DFT results

Compound & Case & Functional & Remark & Result \\
\hline
elementary step cyclo[CH(SiI$_{2}$)CHCHCHCH]* → cyclo[CH(SiI)CHCHCHCH]* + I* over Si-terminated MoSi$_{2}$(112) (tetragonal phase) & - & harmonic transition-state theory on optB88-vdW//rev-vdW-DF2 & the same calculation in rev-vdW-DF2 missed its lab check on barriers; the surface itself rearranges & log10 of the forward rate constant in s⁻¹ (200 °C) 7.7; log10 of the forward rate constant in s⁻¹ (300 °C) 8.5; log10 of the forward rate constant in s⁻¹ (400 °C) 9.1; log10 of the backward rate constant in s⁻¹ (300 °C, per site at unit coverages) 6.1 \\
Langmuir–Hinshelwood step WCl$_{5}$* + BH$_{2}$* → WCl$_{4}$* + BH$_{2}$Cl* on W(110) & - & harmonic transition-state theory on optB88-vdW//rev-vdW-DF2 & the same calculation in rev-vdW-DF2 missed its lab check on barriers; only an estimate, as no saddle converged & log10 of the forward rate constant in s⁻¹ (200 °C, per site at unit coverages) 10.2; log10 of the forward rate constant in s⁻¹ (300 °C, per site at unit coverages) 10.4; log10 of the forward rate constant in s⁻¹ (400 °C, per site at unit coverages) 10.5; log10 of the backward rate constant in s⁻¹ (300 °C, per site at unit coverages) 11.1 \\
reaction AlF* → Al* + F* on Al-terminated γ-TiAl(110) & - & harmonic transition-state theory on rev-vdW-DF2 & this method missed its lab check on barriers; the saddle has no imaginary mode on a rigid slab & log10 of the forward rate constant in s⁻¹ (200 °C) 3.1; log10 of the forward rate constant in s⁻¹ (300 °C) 4.7; log10 of the forward rate constant in s⁻¹ (400 °C) 5.9; log10 of the backward rate constant in s⁻¹ (300 °C, per site at unit coverages) 12.0; log10 of the reaction probability per collision from the gas (300 °C) 0.0 \\
CH$_{2}$CH(CH$_{2}$)O(a) → CH$_{2}$CH(CH)O(a) + H(a) on the Mo(111) facet & - & harmonic transition-state theory on optB88-vdW//rev-vdW-DF2 & the same calculation in rev-vdW-DF2 missed its lab check on barriers & log10 of the forward rate constant in s⁻¹ (200 °C) 5.0; log10 of the forward rate constant in s⁻¹ (300 °C) 6.3; log10 of the forward rate constant in s⁻¹ (400 °C) 7.3; log10 of the backward rate constant in s⁻¹ (300 °C, per site at unit coverages) 4.0 \\
CH$_{3}$OH(a) → CH$_{3}$O(a) + H(a) on the Ru(0001) facet & - & harmonic transition-state theory on optB88-vdW//rev-vdW-DF2 & the same calculation in rev-vdW-DF2 missed its lab check on barriers & log10 of the forward rate constant in s⁻¹ (200 °C) 6.6; log10 of the forward rate constant in s⁻¹ (300 °C) 7.7; log10 of the forward rate constant in s⁻¹ (400 °C) 8.5; log10 of the backward rate constant in s⁻¹ (300 °C, per site at unit coverages) 1.8; log10 of the reaction probability per collision from the gas (300 °C) -1.9 \\
reaction Rh(CH3C(O)CHC(CH2)O)(cod)* → Rh(cod)* + CH3C(O)CHC(CH2)O* on Rh(111) & cod: 1,5-cyclooctadiene & harmonic transition-state theory on optB88-vdW//rev-vdW-DF2 & the same calculation in rev-vdW-DF2 missed its lab check on barriers & log10 of the forward rate constant in s⁻¹ (200 °C) 11.2; log10 of the forward rate constant in s⁻¹ (300 °C) 11.8; log10 of the forward rate constant in s⁻¹ (400 °C) 12.2; log10 of the backward rate constant in s⁻¹ (300 °C, per site at unit coverages) 10.1 \\
surface reaction SiCl$_{2}$I_ads → SiClI_ads + Cl_ads on CoSi(100), Co/Si termination & - & harmonic transition-state theory on optB88-vdW//rev-vdW-DF2 & the same calculation in rev-vdW-DF2 missed its lab check on barriers & log10 of the forward rate constant in s⁻¹ (200 °C) 10.2; log10 of the forward rate constant in s⁻¹ (300 °C) 10.7; log10 of the forward rate constant in s⁻¹ (400 °C) 11.0; log10 of the backward rate constant in s⁻¹ (300 °C, per site at unit coverages) 11.3 \\
B–N bond cleavage in adsorbed BN, leaving B* and N*, on Al$_{3}$Ti(110) with Al termination & - & harmonic transition-state theory on RPBE//rev-vdW-DF2 & - & log10 of the forward rate constant in s⁻¹ (200 °C) -1.3; log10 of the forward rate constant in s⁻¹ (300 °C) 1.1; log10 of the forward rate constant in s⁻¹ (400 °C) 2.8 \\
surface reaction SiClCH2CHCH2* → SiCH2CHCH2* + Cl* on the Ni-terminated δ-Ni2Si(100) surface (axes b < a < c) & - & harmonic transition-state theory on RPBE//rev-vdW-DF2 & - & log10 of the forward rate constant in s⁻¹ (200 °C) 9.0; log10 of the forward rate constant in s⁻¹ (300 °C) 9.7; log10 of the forward rate constant in s⁻¹ (400 °C) 10.1; log10 of the backward rate constant in s⁻¹ (300 °C, per site at unit coverages) 7.7 \\
RuCl(CO)$_{3}$_ads → RuCl(CO)$_{2}$_ads + CO_ads step on the Ru/Si-terminated surface of CsCl-type RuSi(110) & - & harmonic transition-state theory on r2SCAN+rVV10//rev-vdW-DF2 & the same calculation in rev-vdW-DF2 missed its lab check on barriers; the saddle has no imaginary mode on a rigid slab & log10 of the forward rate constant in s⁻¹ (200 °C) 10.0; log10 of the forward rate constant in s⁻¹ (300 °C) 10.5; log10 of the forward rate constant in s⁻¹ (400 °C) 10.9; log10 of the backward rate constant in s⁻¹ (300 °C, per site at unit coverages) 5.7 \\
the reaction Ir(C2H5)(CO)3* → Ir(CO)3* + C2H5* on Ir(111) & - & harmonic transition-state theory on r2SCAN+rVV10//rev-vdW-DF2 & the same calculation in rev-vdW-DF2 missed its lab check on barriers; a ligand is bound by another atom than usual; the barrier may be far too high, as the path may not begin at the reactant's lowest pose & log10 of the forward rate constant in s⁻¹ (200 °C) -1.5; log10 of the forward rate constant in s⁻¹ (300 °C) 1.2; log10 of the forward rate constant in s⁻¹ (400 °C) 3.1 \\
breakup of surface-bound CH$_{3}$C(O)CHC(CH$_{2}$)O into an adsorbed CH$_{3}$C(O)CHCCH$_{2}$ fragment and one oxygen adatom on the scandium/silicon-terminated (010) face of ScSi (c the shortest axis, b the longest) & - & harmonic transition-state theory on RPBE//rev-vdW-DF2 & the program warned about an electronic state & log10 of the forward rate constant in s⁻¹ (200 °C) -3.3; log10 of the forward rate constant in s⁻¹ (300 °C) -0.5; log10 of the forward rate constant in s⁻¹ (400 °C) 1.5; log10 of the backward rate constant in s⁻¹ (300 °C, per site at unit coverages) -2.5 \\
surface reaction Ti(HN(CH$_{3}$)$_{2}$)(NH$_{2}$)(ads) → Ti(NH$_{2}$)(ads) + HN(CH$_{3}$)$_{2}$(ads) on TiN(100) with mixed N/Ti termination & - & harmonic transition-state theory on rev-vdW-DF2 & this method missed its lab check on barriers & log10 of the forward rate constant in s⁻¹ (200 °C) 2.6; log10 of the forward rate constant in s⁻¹ (300 °C) 4.3; log10 of the forward rate constant in s⁻¹ (400 °C) 5.6; log10 of the backward rate constant in s⁻¹ (300 °C, per site at unit coverages) 8.5 \\
reaction Hdmap* → dmap* + H* on Al-terminated θ-CuAl2(001) & Hdmap: 1-dimethylamino-2-propanol, dmap: 1-dimethylamino-2-propoxide & harmonic transition-state theory on RPBE//rev-vdW-DF2 & - & log10 of the forward rate constant in s⁻¹ (200 °C) 11.3; log10 of the forward rate constant in s⁻¹ (300 °C) 11.6; log10 of the forward rate constant in s⁻¹ (400 °C) 11.8; log10 of the backward rate constant in s⁻¹ (300 °C, per site at unit coverages) 1.0; log10 of the reaction probability per collision from the gas (300 °C) -6.9 \\
MoNI$_{2}$* → MoI$_{2}$* + N* on the Mo/N-terminated β-Mo$_{2}$N(001) surface & - & harmonic transition-state theory on optB88-vdW//rev-vdW-DF2 & the same calculation in rev-vdW-DF2 missed its lab check on barriers; only an estimate, as no saddle converged & log10 of the forward rate constant in s⁻¹ (200 °C) -0.2; log10 of the forward rate constant in s⁻¹ (300 °C) 1.9; log10 of the forward rate constant in s⁻¹ (400 °C) 3.4 \\
reaction H2* → 2 H* on Al/Ni-terminated NiAl(110) precovered with 8.5 O per nm² & slab area 0.94 × 10⁻¹⁴ cm² per cell & harmonic transition-state theory on optB88-vdW//rev-vdW-DF2 & the same calculation in rev-vdW-DF2 missed its lab check on clean surfaces' barriers & log10 of the forward rate constant in s⁻¹ (200 °C) 5.5; log10 of the forward rate constant in s⁻¹ (300 °C) 6.3; log10 of the forward rate constant in s⁻¹ (400 °C) 7.0; log10 of the backward rate constant in s⁻¹ (300 °C, per site at unit coverages) 11.5; log10 of the reaction probability per collision from the gas (300 °C, if the layer doesn't block it) -5.6 \\
surface reaction SiCl$_{2}$N(CH$_{3}$)$_{2}$_ads → SiClN(CH$_{3}$)$_{2}$_ads + Cl_ads on NiSi(111), Ni/Si termination & - & harmonic transition-state theory on optB88-vdW//rev-vdW-DF2 & the same calculation in rev-vdW-DF2 missed its lab check on barriers & log10 of the forward rate constant in s⁻¹ (200 °C) 3.0; log10 of the forward rate constant in s⁻¹ (300 °C) 4.7; log10 of the forward rate constant in s⁻¹ (400 °C) 5.8 \\
decomposition of adsorbed CHNH to adsorbed CH and adsorbed NH on Si/Ti-terminated Ti$_{5}$Si$_{3}$(0001) & - & harmonic transition-state theory on optB88-vdW//rev-vdW-DF2 & the same calculation in rev-vdW-DF2 missed its lab check on barriers; the program warned about an electronic state; its magnetic state may differ from rev-vdW-DF2's & log10 of the forward rate constant in s⁻¹ (200 °C) 3.9; log10 of the forward rate constant in s⁻¹ (300 °C) 5.6; log10 of the forward rate constant in s⁻¹ (400 °C) 6.8; log10 of the backward rate constant in s⁻¹ (300 °C, per site at unit coverages) -6.5 \\
SiH$_{2}$N(CH$_{3}$)$_{2}$* → SiHN(CH$_{3}$)$_{2}$* + H* on the Si-terminated C54-TiSi$_{2}$(111) surface & - & harmonic transition-state theory on r2SCAN+rVV10//rev-vdW-DF2 & the same calculation in rev-vdW-DF2 missed its lab check on barriers & log10 of the forward rate constant in s⁻¹ (200 °C) 6.3; log10 of the forward rate constant in s⁻¹ (300 °C) 7.5; log10 of the forward rate constant in s⁻¹ (400 °C) 8.3; log10 of the backward rate constant in s⁻¹ (300 °C, per site at unit coverages) 7.3 \\
the reaction TaCp(CO)2* → TaCp(CO)* + CO* on Al-terminated Al3Ta(110) & - & harmonic transition-state theory on rev-vdW-DF2 & this method missed its lab check on barriers & log10 of the forward rate constant in s⁻¹ (200 °C) 7.1; log10 of the forward rate constant in s⁻¹ (300 °C) 8.1; log10 of the forward rate constant in s⁻¹ (400 °C) 8.9; log10 of the backward rate constant in s⁻¹ (300 °C, per site at unit coverages) 9.0 \\
the reaction Si2H6* → SiH3SiH2* + H* on Cu(111) & - & harmonic transition-state theory on RPBE//rev-vdW-DF2 & an adsorbate has partly split; it probably has a faster way to split & log10 of the forward rate constant in s⁻¹ (200 °C) 12.3; log10 of the forward rate constant in s⁻¹ (300 °C) 12.5; log10 of the forward rate constant in s⁻¹ (400 °C) 12.7 \\
the reaction CH3* → CH2* + H* on Al/Ir-terminated IrAl(110) & - & harmonic transition-state theory on RPBE//rev-vdW-DF2 & - & log10 of the forward rate constant in s⁻¹ (200 °C) 7.0; log10 of the forward rate constant in s⁻¹ (300 °C) 7.8; log10 of the forward rate constant in s⁻¹ (400 °C) 8.5; log10 of the backward rate constant in s⁻¹ (300 °C, per site at unit coverages) 8.3 \\
reaction Mo((CH3)3CN)2(N(CH3)2)* → Mo((CH3)3CN)2* + N(CH3)2* on Si-terminated Mo3Si(110) & - & harmonic transition-state theory on optB88-vdW//rev-vdW-DF2 & the same calculation in rev-vdW-DF2 missed its lab check on barriers & log10 of the forward rate constant in s⁻¹ (200 °C) 7.1; log10 of the forward rate constant in s⁻¹ (300 °C) 8.1; log10 of the forward rate constant in s⁻¹ (400 °C) 8.8; log10 of the backward rate constant in s⁻¹ (300 °C, per site at unit coverages) 2.9 \\